Calculated properties

HSE06-D3(BJ)//r²SCAN+rVV10 run on α-cristobalite SiO2(101) with 4.9 single silanols per nm², reaction O-H* + SiCl4 + pyridine → O-SiCl3* + pyridine·HCl (first ligand exchange), 1.63 nm² cell (remark: r2SCAN+rVV10 missed its lab check on barriers) finished: energy barrier relative to the adsorbed reactants = 0.68 eV, transition-state energy relative to the separated reactants = -0.80 eV, reverse activation energy relative to the adsorbed products = 1.44 eV, overall energy barrier including desorption (largest rise from any state to a subsequent one) = 1.31 eV
rev-vdW-DF2//r²SCAN+rVV10 run on Ge(100) 2×1 with both atoms of every dimer bearing one I, etch step (*Ge)2(*GeI)GeI + I(g) → (*Ge)2GeI2 + *GeI• (I• breaking the Ge-Ge dimer bond), simulation cell with a 1.28 nm² cross-section parallel to the surface (remark: r2SCAN+rVV10 missed its lab check on barriers; a barrierless path may exist; its electronic state is in doubt; semilocal DFT tends to lower or remove radicals' barriers) finished: activation barrier relative to the adsorbed state = 0.42 eV, effective barrier, defined as the largest rise from any state to a later state = 0.42 eV